Compound  Case  Method  Remark  Result
TiSi2 deposited by thermal ALD (Ti(C6H6)2 pulse, then SiH3CH3 pulse) on Si/Ti-terminated C54-TiSi2(131) (axes a < b < c)  doses: 10 Pa for 2 s then 100 Pa for 10 s, with 5 s purges  a mean-field microkinetic model on r2SCAN+rVV10//rev-vdW-DF2 (worse than guessing on published processes)  this model missed its lab check; the model has no sink for the precursor's carbon, so any that stays limits growth; saturation is unsure, as dense layers rebuild the surface; no growth of TiSi2, with solid SiC favoured; that may be false, as this functional puts deposition too far uphill  net Si GPC at 100 °C 0.00 atoms/nm²; net Ti GPC at 100 °C 0.00 atoms/nm²; net Si GPC at 200 °C 0.00 atoms/nm²; net Ti GPC at 200 °C 0.00 atoms/nm²; net Si GPC at 300 °C 0.00 atoms/nm²; net Ti GPC at 300 °C 0.00 atoms/nm²
thermal ALD process for Ti5Si3 with TiF4 as the first precursor and SiH3Cl as the second reactant on Si- and Ti-co-terminated Ti5Si3(0001)  doses: 10 Pa for 2 s then 100 Pa for 10 s, with 5 s purges  a mean-field microkinetic model on RPBE//rev-vdW-DF2 (worse than guessing on published processes)  this model missed its lab check; some by-products' volatility is assumed; self-limited growth, off the film's composition  net Si GPC at 200 °C 2.0 atoms/nm²; net Ti GPC at 200 °C 1.2 atoms/nm²; net Si GPC at 300 °C 2.1 atoms/nm²; net Ti GPC at 300 °C 1.0 atoms/nm²